Calculated properties

CoF* → Co* + F* on CoSi2(110) (Co/Si termination) by harmonic transition-state theory on RPBE//rev-vdW-DF2 => log10(k1/s⁻¹), forward step, T = 200 °C 2.8, log10(k1/s⁻¹), forward step, T = 300 °C 4.4, log10(k1/s⁻¹), forward step, T = 400 °C 5.5, log10 of the backward rate constant in site⁻¹ s⁻¹ at 300 °C and unit coverages -12.8